Within r2SCAN + SOC, niobium oxide trifluoride (NbOF3) [P212121, no. 19] is found to have a r2SCAN gap with the coupling of 4.30 eV.